First-principles data

r2SCAN+rVV10 gives monoclinic KH₇C₃O₃ (No. 12) a bulk over shear modulus of 3.16, a longitudinal sound speed of 4.53 km/s, a transverse sound speed of 2.14 km/s, a mean sound speed of 2.41 km/s, a Debye temperature of 351 K and a minimum lattice thermal conductivity of 1.2 W/(m K).